LAK gives LiBaGaF6 [P-31m] (remark: doubtful: it includes the strain energy of another functional's geometry) an energy relative to the P-31c ordering of 334.4 meV/atom.